With DFT-r2SCAN, we obtain for an In atom (with a share of the trapped electrons; neighbours O at 2.10, 2.13, 2.30 and 2.34 Å; nearest metal In at 3.08 Å; 1.76 Å from the defect) at an O vacancy (charge 0; the missing O was bonded to 4 In; nearest metals In at 1.8 Å, In at 2.0 Å, In at 2.4 Å, In at 2.7 Å and In at 3.6 Å) in amorphous mixed oxide of indium, gallium and zinc in the atomic proportions 4:1:1 (remark: not checked against measurements; a learned potential made the glass; it may ionize in a larger cell; with the core hole its sign may differ) an initial-state In 1s binding-energy shift (relative to its element's mean in the defect-free film) of 0.44 eV and an initial-state In 1s binding-energy shift (relative to the same atom without the defect) of 0.09 eV.

Calculations on an In atom (bonded to 5 O; 2.80 Å from the defect) at interstitial H (charge -1; as a hydroxyl; nearest metals Zn at 2.5 Å, Zn at 2.6 Å, In at 2.7 Å, In at 2.7 Å and In at 2.8 Å) in amorphous In-Zn oxide (In:Zn = 5:1) with DFT-r2SCAN (remark: not checked against measurements; a learned potential made the glass; it may ionize in a larger cell; metals trap two of the electrons, and in HSE06 such forms are almost never as stable as charge +1; without the cell's charged background, about 0.2 eV higher per unit of positive charge; with the core hole its sign may differ) yield an initial-state In 1s binding-energy shift (relative to its element's mean in the defect-free film) of 0.05 eV and an initial-state In 1s binding-energy shift (relative to the same atom without the defect) of 0.21 eV.